First-principles data

| formula | space group | method | magnetic moment [Bohr magnetons per atom] |
|---|---|---|---|
| Hf₄CS | P6̄m2, hexagonal | DFT (r2SCAN) | 0.00 |
| Y₂CuO₂Br₃ | P2₁/m, monoclinic | r2SCAN+rVV10 | 0.00 |
| GaAlAsI | Cmcm, orthorhombic | r2SCAN+rVV10 | 0.00 |
| Hf5GaSn3 | P63/mcm | DFT (r2SCAN) | 0.00 |